First-principles data

compound & space group & system & method & remark & result \\
\hline
one Ir atom on suspended single-layer 1H-MoTe$_2$ containing one Mo vacancy & - & - & rev-vdW-DF2 on r²SCAN+rVV10 geometries & not checked against measurements; a trap on the path costs more to leave; leaving the opening costs more & penetration barrier through the sheet from the landing site 0.49 eV \\
fcc Cu(111) / Ir2Si-terminated MnP-type IrSi(101) junction & - & listed from the bottom up, matched at 10:2 surface cells, strained by up to 2.2%, each crystal's close-packed rows turned from the last one's by 7° & DFT (PBEsol) & the same calculation in r2SCAN missed its lab check; an idealized interface & W$_{ad}$ (IrSi on Cu) 3.12 J m-2 \\
gaseous InBr3(SMe2) & - & name: tribromo(dimethyl sulfide)indium & ωB97M-V//ωB97X-D3(BJ) & - & Br 4p AO contribution to the ionized MO (vertical ionization) 96 %; root-mean-square radius of the orbital emptied on vertical ionisation 2.0 Å \\
free pair of neutral chlorine and zirconium atoms & - & lowest electronic state found, classical scattering by the repulsive part of the potential, by centre-of-mass energy & scalar-relativistic PBE0 & not checked against measurements & σ$_m$ at 100 eV 4.06 Å²; σ$_m$ at 300 eV 2.44 Å²; σ$_m$ at 1000 eV 1.20 Å²; σ$_m$ at 3000 eV 0.574 Å² \\
OH-terminated amorphous SiO$_2$ (4.1 OH nm⁻²) & - & surface O atom (bonded to Si, and to Si of the adsorbate; accepting an H bond from O; 0.4 Å below the adsorbate-free surface's top heavy atom) beside the adsorbed product of the step O-H* + SiPh(OMe)3 → O-SiPh(OMe)2* + MeOH, coverage 0.69 per nm² & PBEsol ΔSCF on r²SCAN+rVV10 geometries & its lab check passed, but had no case like this; one small patch, and a learned potential made the glass; the surface is metastable, as it has a lower form; the product may have lower forms & BE(O 1s) relative to E$_{vac}$ of the surface prior to adsorption (single-line experimental calibration) 538.29 eV; O 1s binding energy shift relative to the substrate peak 0.13 eV \\
ferroelectric o-phase (Pca21) Hf$_{0.5}$Zr$_{0.5}$O$_2$ (001) layer between two grounded W (110) contacts & - & 8 cation planes thick, ordered alloy, bcc W strained to fit the film, abrupt single-domain model, polarization counted from cubic fluorite, with Ti in place of all the outermost cations at its top interface, polarized toward the top interface & RPBE on r²SCAN+rVV10 geometries & not checked against measurements & electric field in the film perpendicular to the interfaces (positive in the polarisation direction) 1.5 MV/cm \\
Si(110):H (1 H per top Si) & - & etch step (*Si)(*SiH)2SiF + HF(g) + NH3(g) → (*Si)(*SiH)SiF2 + *SiH2 + NH3(g) (HF breaking the Si-Si chain bond, with NH3 as the proton's relay), 1.25 nm² cell & HSE06-D3(BJ)//r²SCAN+rVV10 with a ωB97M-V cluster correction & not checked against measurements & energy of co-adsorption of both molecules prior to reaction (exothermic negative) -0.89 eV; overall reaction energy (isolated reactants to isolated products) -0.44 eV; reaction energy ΔE$_r$ (free reactants to adsorbed products, desorption excluded) -0.67 eV; desorption energy of the gas-phase product 0.24 eV \\
amorphous Si$_3$N$_4$ with 4.3×10¹⁴ cm⁻² NH$_2$ and 4.3×10¹⁴ cm⁻² NH & - & reaction N-H* + HfI4 → N-HfI3* + HI, 1.16 nm² cell & optB88-vdW//r²SCAN+rVV10 & r2SCAN+rVV10 missed its lab check on barriers; includes a surface proton's move; its edge-sharing tetrahedra may be unusually reactive; one patch of a glass that a learned potential made; the slab has a lower form & ΔE‡ (from the adsorbed state) 0.95 eV \\
CH$_2$NC(CH$_3$)NC* → CH$_3$CNCH$_2$* + CN* on Ni-terminated δ-Ni$_2$Si(100) (lattice parameters b < a < c) & - & - & harmonic transition-state theory on r²SCAN+rVV10//rev-vdW-DF2 & the same calculation in rev-vdW-DF2 missed its lab check on barriers & log10 of the forward rate coefficient in s⁻¹ at 200 °C 6.3; log10 of the forward rate coefficient in s⁻¹ at 300 °C 7.5; log10 of the forward rate coefficient in s⁻¹ at 400 °C 8.4; base-10 logarithm of the per-site reverse rate constant in s⁻¹ at 300 °C and unit coverages 1.4 \\
wurtzite ZnO & P63mc & Si on Zn's site next to a vacancy of Zn, charge +2, spin 1, about Cs symmetry, nucleus: O with 3 Zn at 1.88 to 1.92 Å, 3.44 Å from the atom with the most spin & DD-PBE0 on HSE06 geometries & - & ¹⁷O Fermi contact term -4.88 MHz; electron–nuclear dipolar coupling constant T for ¹⁷O (A∥ = A$_{iso}$ + 2T) -3.77 MHz; ¹⁷O quadrupolar coupling constant C$_Q$ 2.58 MHz; Voronoi atomic spin population ρ 0.048 electrons \\
heavily In-doped ZnO (P6₃mc) at a doping level of 8.8×10²⁰ cm⁻³ (2.08% of Zn replaced) & - & periodic array of neutral dopants, at the undoped r2SCAN lattice, no spin-orbit coupling & LAK on r²SCAN geometries & not checked against measurements & doping-induced valence band edge shift (aligned at the host cores) -0.015 eV; valence-band-edge spectral weight after doping 96 %; In character at the top of the valence band 0.1 %; ΔE$_{CBM}$ (doped minus undoped, host cores aligned) -0.108 eV; Bloch spectral weight of the CB edge 98 %; In character of the CBM 5.1 % \\
aqueous conversion of [In(C5H7O2)(H2O)4]²⁺ (octahedral, singlet, ligand bound by 2 carbonyl O) to [In(C5H7O2)(H2O)5]²⁺ (capped trigonal prismatic, singlet, ligand bound by 2 carbonyl O) & - & balanced by liquid water; ligand, in any protonation state: acetylacetonate & ωB97M-V/SMD//B3LYP-D4 with no outer waters & not checked against measurements; a structure keeps a stray imaginary mode & standard Gibbs free energy change at 25 °C 14.2 kJ/mol \\